formula, method, ideal work of separation [J m⁻²], shortest distance across the interface [Å], dipole potential step across the interface [eV]
chalcopyrite MgGeAs2(001) on a tetragonal BaZrN2(001) substrate, r2SCAN+rVV10, 1.73, 1.89, 4.11